DFT results

| formula | space group | system | theory | remark | result |
|---|---|---|---|---|---|
| triclinic PtO2F2 | P-1, no. 2 | - | r²SCAN+rVV10 | - | hole mass (harmonic mean over directions) 3.187 m_e |
| Sr2BaBN3 | P4/mmm | - | GGA-PBEsol | - | elastic constant C11 116.2 GPa; elastic constant C12 39.37 GPa; elastic constant C13 35.81 GPa; elastic constant C33 154.0 GPa; elastic constant C44 -4.85 GPa |
| rhombohedral K2InBiCl6 | R3, no. 146 | - | r²SCAN | - | static permittivity 18.2 |
| tetragonal SrMgS2 | P4/mmm, no. 123 | - | PBEsol+SOC | - | energy of formation -1.66 eV/atom |
| trigonal Zr2Ru3Sn | P-3m1, no. 164 | - | PET-OMat-S (machine-learned potential) | - | shear modulus (Hill average) 90.90 GPa; Young's modulus (Hill average) 233.5 GPa; elastic constant C11 298.9 GPa; elastic constant C12 117.0 GPa; elastic constant C13 125.6 GPa; elastic constant C33 289.7 GPa |
| trigonal Ba2SrO3 | P-3m1, no. 164 | - | rigid-ion Morse (force field) | - | shear modulus (Hill average) 32.43 GPa; Young's modulus (Hill average) 82.97 GPa; elastic constant C11 102.3 GPa; elastic constant C12 35.48 GPa; elastic constant C13 49.22 GPa; elastic constant C33 91.32 GPa |
| Ca6TiS8 | Fm-3m | - | HSE | - | theoretical band gap 2.57 eV |
| orthorhombic Ca2CoNiN2 | Pmmm, no. 47 | - | GGA-PBEsol | - | density of states within about 0.4 eV of the Fermi level 0.606 states/eV per atom |
| CdIn2GeSbAs3 | Cm | +0.75% uniaxial strain along [010] | GGA-PBEsol | doubtful: differences from other cells or methods may come from unequal k-meshes, smearings or other settings | lowest optical phonon at the zone centre (negative if imaginary) 40.35 cm⁻¹ |
| rhombohedral Ca2Y4SO7 | R3m, no. 160 | - | DSH | - | theoretical smallest direct gap 6.033 eV |
| orthorhombic KSrPdAg | Amm2, no. 38 | - | GGA-PBEsol | without LO-TO splitting | top optical phonon 151 cm-1 |
| Cu2NiSiO4 | P2/m | -1.6% uniaxial strain along [001] | evGW0@r²SCAN | - | theoretical band gap 2.86 eV |
| trigonal SrMg5Sb4 | P-3m1, no. 164 | - | PET-OMat-S+D3(BJ) (machine-learned potential) | without LO-TO splitting | top optical phonon 256 cm-1 |
| tetragonal Sr2BaGa | P4mm, no. 99 | - | HSE | - | bulk modulus 16 GPa |
| orthorhombic Ti4PtZn | Cmmm, no. 65 | in the Hf4PtZn lattice | PBEsol+DMFT | - | largest lasting moment of a d shell in the paramagnet 0.206 μB; largest instantaneous moment of a d shell 1.694 μB; mass enhancement of the quasiparticles 1.217 |
| rhombohedral Ga5N3As2 | R3m, no. 160 | under an applied pressure of 7.5 GPa | MACE-MPA-0 (machine-learned potential) | doubtful: it relaxed to a cell whose proportions differ from the given one's by over 8% | volume 14.5 Å³/atom |